- CuPt-ordered InGaP$_{2}$ (R3m): r2SCAN+rVV10 lattice thermal conductivity along the most conductive direction at room temperature (BTE, r2SCAN) 46.28 W/m·K